DFT results

tantalum disilicide (TaSi2) in P6_222, no. 180, Pd substituting for Ta at the (0001) stacking fault, with a shift of 1/6[2-1-10]; r²SCAN; Q_Bader(Pd), site nearest the fault plane -0.49 e; shortest interatomic distance from Pd at the site adjacent to the fault plane (closest site) 2.599 angstrom; net atomic charge of Pd from Bader analysis, far from the fault -0.50 e; nearest-neighbor distance of Pd far from the fault 2.607 angstrom; relaxation volume at a bulk-like site far from the fault plane -0.7 Å^3
gas-phase reaction between MoOCl4 and N2H4 yielding the addition product Mo(NH2NH)(OH)Cl4; CCSD(T)//ωB97X-D3(BJ) (remark: not checked against measurements); molar reaction enthalpy ΔrH at T = 298 K -20.4 kJ mol⁻¹
HfF4(100), ligand transfer F* + Ga(NMe2)3 → NMe2* + GaF(NMe2)2, which hands NMe2 to a top Hf atom (originally bonded to 6 F), 1.52 nm² cell; ωB97M-V//r2SCAN+rVV10 (remark: r2SCAN+rVV10 missed its lab check on barriers; a higher saddle may lie on the way; a lower path may exist); activation energy Ea, referenced to the adsorbed state 0.79 eV; apparent activation barrier relative to the separated reactants -1.99 eV; reverse reaction barrier with the products still adsorbed 0.23 eV; overall barrier including desorption (largest rise from any state to a later one) 2.77 eV
interstitial H near the interface of SiO2 on the polar faces of GaN, 3.6 Å into the amorphous SiO2 from interface 2, the N face, (000-1), of GaN against SiO2, bonded to 1 O at charge +1, bonded to 1 Ga at charge -1; HISS (remark: one site in one model; includes a wider rearrangement of the stack; the same calculation in HSE06 missed its lab check); (+1/-1) charge transition level above the VBM of GaN 3.50 eV